First-principles data

La2BaTe3 (#71) by r2SCAN+rVV10 → tellurium 5s band centre (filled states only, Fermi level at zero) -12.00 eV, Te 5p electron count per atom (filled states) 4.7, tellurium 5p band centre (filled states only, Fermi level at zero) -3.76 eV
In4IrS2 (#12) by r2SCAN+rVV10 → sulfur 3p band centre (filled states only, Fermi level at zero) -3.61 eV
UMnSe4 (#10) by r2SCAN+rVV10 → selenium 4p band centre (filled states only, Fermi level at zero) -2.63 eV
Ga2SrAs2 (#166) by r2SCAN+rVV10 → arsenic 4p band centre (filled states only, Fermi level at zero) -3.55 eV
Lu2CH2 (P-3m1) by r2SCAN → hydrogen 1s band centre (filled states only, Fermi level at zero) -4.71 eV
TiHfAsP (#164) by r2SCAN → arsenic 4p band centre (filled states only, Fermi level at zero) -3.49 eV, P 3p electron count per atom (filled states) 3.8, phosphorus 3p band centre (filled states only, Fermi level at zero) -4.35 eV
La3AsTe2 (#12) by r2SCAN+rVV10 → arsenic 4p band centre (filled states only, Fermi level at zero) -2.73 eV, Te 5s electron count per atom (filled states) 1.6, tellurium 5s band centre (filled states only, Fermi level at zero) -12.06 eV, Te 5p electron count per atom (filled states) 4.4, tellurium 5p band centre (filled states only, Fermi level at zero) -3.81 eV
Y8CAs3S3 (#166) by r2SCAN → arsenic 4p band centre (filled states only, Fermi level at zero) -3.10 eV, S 3p electron count per atom (filled states) 4.7, sulfur 3p band centre (filled states only, Fermi level at zero) -5.18 eV
PaLiRbTe4 (#11) by r2SCAN+rVV10 → tellurium 5s band centre (filled states only, Fermi level at zero) -10.98 eV, Te 5p electron count per atom (filled states) 4.4, tellurium 5p band centre (filled states only, Fermi level at zero) -2.55 eV
UCaSr2As4 (#10) by r2SCAN+rVV10 → arsenic 4p band centre (filled states only, Fermi level at zero) -1.41 eV
GaAg2S3 (#44) by r2SCAN → sulfur 3p band centre (filled states only, Fermi level at zero) -2.94 eV
CsCePdS3 (P21/m) by r2SCAN+rVV10 → palladium 4d band centre (filled states only, Fermi level at zero) -2.82 eV, S 3p electron count per atom (filled states) 4.6, sulfur 3p band centre (filled states only, Fermi level at zero) -2.84 eV
Bi9La2Sr (#123) by r2SCAN+rVV10 → bismuth 6p band centre (filled states only, Fermi level at zero) -2.67 eV
Bi6In8Ca (#148) by r2SCAN+rVV10 → bismuth 6p band centre (filled states only, Fermi level at zero) -2.88 eV
BiGa2As (#160) by r2SCAN+rVV10 → bismuth 6p band centre (filled states only, Fermi level at zero) -3.06 eV, As 4s electron count per atom (filled states) 1.5, arsenic 4s band centre (filled states only, Fermi level at zero) -11.72 eV, As 4p electron count per atom (filled states) 3.5, arsenic 4p band centre (filled states only, Fermi level at zero) -3.83 eV
Th4Sb2AsP (#10) by r2SCAN+rVV10 → phosphorus 3p band centre (filled states only, Fermi level at zero) -3.45 eV
PaHg2Br5 (#139) by r2SCAN+rVV10 → bromine 4p band centre (filled states only, Fermi level at zero) -3.41 eV
La6AsP2S3 (#12) by r2SCAN+rVV10 → arsenic 4p band centre (filled states only, Fermi level at zero) -2.50 eV, P 3p electron count per atom (filled states) 3.8, phosphorus 3p band centre (filled states only, Fermi level at zero) -2.59 eV, S 3p electron count per atom (filled states) 4.6, sulfur 3p band centre (filled states only, Fermi level at zero) -4.43 eV
Y4AsP3 (#65) by r2SCAN → phosphorus 3p band centre (filled states only, Fermi level at zero) -2.24 eV
Zr2CBi2 (#166) by r2SCAN+rVV10 → bismuth 6p band centre (filled states only, Fermi level at zero) -2.75 eV
La6Si2BiTe3 (#12) by r2SCAN+rVV10 → bismuth 6s band centre (filled states only, Fermi level at zero) -10.61 eV, Bi 6p electron count per atom (filled states) 3.6, bismuth 6p band centre (filled states only, Fermi level at zero) -2.04 eV, Te 5s electron count per atom (filled states) 1.6, tellurium 5s band centre (filled states only, Fermi level at zero) -11.68 eV, Te 5p electron count per atom (filled states) 4.5
Eu2SrNa3Sb2As (#38) by r2SCAN+rVV10 → antimony 5p band centre (filled states only, Fermi level at zero) -2.30 eV, As 4s electron count per atom (filled states) 1.7, arsenic 4s band centre (filled states only, Fermi level at zero) -10.49 eV, As 4p electron count per atom (filled states) 4.5, arsenic 4p band centre (filled states only, Fermi level at zero) -2.36 eV
PdPaP2 (#139) by r2SCAN → phosphorus 3p band centre (filled states only, Fermi level at zero) -3.57 eV
Y5SbAs4 (#87) by r2SCAN+rVV10 → arsenic 4s band centre (filled states only, Fermi level at zero) -10.39 eV, As 4p electron count per atom (filled states) 4.0, arsenic 4p band centre (filled states only, Fermi level at zero) -2.32 eV